Simulation summary

| crystal | space group | case | functional | workfunction [eV] |
|---|---|---|---|---|
| Ca<sub>3</sub>AgIn<sub>2</sub> | P4/mmm, no. 123 | (110) slab, film 7.8 angstroms in thickness | DFT (PBEsol) | 3.3 |
| CrMnIrSi | F-43m | (110) surface, 4.1 Å film | PBEsol+SOC | 4.5 |
| Ta<sub>2</sub>Ru | P4/mmm, no. 123 | (110) slab, film 4.5 angstroms in thickness | DFT (PBEsol) | 4.5 |
| NiFe | - | (110) film, ~10 Å thick ({110} of the parent cubic lattice), outermost Fe replaced by Co | r2SCAN meta-GGA | 4.3 |